DFT results

Task: estimate the BEEF-vdW on rescaled rev-vdW-DF2 geometries result for O out-diffusion at the N-terminated ε-TaN(10-11) surface (8 O adatoms per cell (9.5 per nm²), the least tightly bound one going from its lowest-energy absorbed state 2.15–4.3 Å deep to the lowest-energy one up to 2.15 Å deep, the rest staying on the surface) (remark: not checked against measurements; the layer reconstructs the surface, and other reconstructions may be lower; a whole plane shifted sideways, so it may depend on the slab's size; metastable, as a structure with a displaced host atom lies lower; the saddle leads to a state with a displaced host atom; not the effective barrier, as the route passes a lower minimum that would trap the atom).
Answer: energy of the saddle point relative to the starting site (without zero-point energy) 0.83 eV

Task: estimate the RPBE on rescaled rev-vdW-DF2 geometries result for inward F diffusion at Mo(100) (initial state: most stable subsurface site down to 2.15 Å, final state: most stable site 2.15–4.3 Å deep, moving atom: the most weakly adsorbed of 8 F per cell (10.1 nm⁻²), others remain adsorbed) (remark: not checked against measurements; not the effective barrier, as the route passes a lower minimum that would trap the atom).
Answer: energy of the saddle point relative to the starting site (without zero-point energy) 1.30 eV

Q: What does BEEF-vdW on rescaled rev-vdW-DF2 geometries give for near-surface outward diffusion of atomic Cl in the Si-terminated IrSi(011) slab (lattice parameters b < a < c, 1.3 Cl atoms per nm², most stable site 2.15–4.3 Å deep → most stable site 0–2.15 Å deep) (remark: not checked against measurements; a whole plane shifted sideways, so it may depend on the slab's size; metastable, as a structure with a displaced host atom lies lower; the saddle leads to a state with a displaced host atom; not the effective barrier, as the route passes a lower minimum that would trap the atom)?
A: The energy of the saddle point relative to the starting site (without zero-point energy) is 1.16 eV.

Task: estimate the BEEF-vdW on rescaled rev-vdW-DF2 geometries result for inward diffusion of Cl at the Si-terminated C49-TiSi2(021) surface (axes a < c < b, 1.2 Cl atoms/nm², from its most stable site up to 2.37 Å deep to that 2.37 to 4.73 Å deep) (remark: not checked against measurements; the real surface would probably be partly covered by its own adatoms; metastable, as a structure with a displaced host atom lies over 1 eV lower; the saddle leads to a state with a displaced host atom; not the effective barrier, as the route passes a lower minimum that would trap the atom).
Answer: energy of the saddle point relative to the starting site (without zero-point energy) 1.86 eV

Q: What does r2SCAN+rVV10 on rescaled rev-vdW-DF2 geometries give for outward chlorine transport at the MoSi<sub>2</sub>(112) surface (tetragonal phase, Si termination) (1.2 × 10¹⁴ Cl atoms/cm², migration from the most favorable site 2.15–4.3 Å deep to the most favorable one no deeper than 2.15 Å) (remark: not checked against measurements; metastable, as a structure with a displaced host atom lies over 1 eV lower; the saddle leads to a state with a displaced host atom; not the effective barrier, as the route passes a lower minimum that would trap the atom)?
A: The energy of the saddle point relative to the starting site (without zero-point energy) is 0.33 eV.